Computed values

- In3GaAl2N6 in Cm: r²SCAN (remark: doubtful) hole effective mass (harmonic mean over directions) 0.397 m₀